First-principles data

SbInF6 [R-3], -1.5% biaxial strain in the (0001) plane by SevenNet-0 (machine-learned potential) (remark: doubtful: it relaxed to a cell whose proportions differ from the given one's by over 8%) => mean atomic volume 18.4 Å³ per atom